Computed values

compound & space group & method & bulk modulus [GPa] \\
\hline
La6Sc2SO & Fm-3m & MACE-MPA-0 (machine-learned potential) & 52 \\
Zr6CN5 & P-3m1 & PET-OMat-S (machine-learned potential) & 233 \\
TiSiO4 & I-4m2 & DFT (PBEsol) & 116 \\
ordered CaSe$_{0.25}$Te$_{0.75}$ & Cmmm, no. 65 & SevenNet-l3i5 (machine-learned potential) & 37 \\
MgLaCuZn & F$\bar{4}$3m, no. 216 & SevenNet-l3i5 (machine-learned potential) & 60 \\
Ca$_2$ZnSi & Amm2, no. 38 & PET-MAD-S 1.6 (machine-learned potential) & 44 \\
B$_4$NP$_3$ & P3m1, no. 156 & DFT (PBEsol) & 190 \\
CaRuIrSi$_2$ & I$\bar{4}$m2, no. 119 & MACE-MPA-0 (machine-learned potential) & 117 \\
SrPt$_3$Ga$_2$ & P6/mmm, no. 191 & PET-MAD-S 1.6 (machine-learned potential) & 129 \\
Al$_2$ScSn & P4/mmm, no. 123 & SOGGA & 81 \\
Ga$_{2}$Mn$_{2}$YC & P4/mmm & hybrid DFT (HSE06) & 100 \\
MgY$_3$O & Pm$\bar{3}$m, no. 221 & DFT (r2SCAN) & 74 \\
TiSn$_3$S$_6$Te$_2$ & P3m1, no. 156 & HSE06+D3(BJ) & 42 \\
SrAu$_2$Al & R$\bar{3}$m, no. 166 & DFT (PBEsol) & 64 \\
NiPtSb$_2$ & P$\bar{3}$m1, no. 164 & DFT (PBEsol) & 134 \\
Au$_2$Al$_2$SSe$_3$ & C2, no. 5 & DFT (PBEsol) & 40 \\
Y2TiAl9 & P-3m1 & DFT (PBEsol) & 89 \\
Cu$_3$AsTe$_2$Se$_2$ & C2, no. 5 & MACE-MPA-0 (machine-learned potential) & 46 \\
Sn$_2$Sc$_2$Te$_5$ & P$\bar{3}$m1, no. 164 & rVV10 & 34 \\
LiBaOH & P4/nmm & MACE-MPA-0 (machine-learned potential) & 52 \\
TiNbMoN$_3$ & Cm, no. 8 & DFT (PBEsol) & 338 \\
In$_3$P$_2$As & I$\bar{4}$m2, no. 119 & GFN1-xTB (tight binding) & 62 \\
Pb$_2$CdSe$_2$Te & P3m1, no. 156 & DFT (PBEsol) & 55 \\
KLuIn$_2$Br$_6$ & R3, no. 146 & PET-OMat-S (machine-learned potential) & 12 \\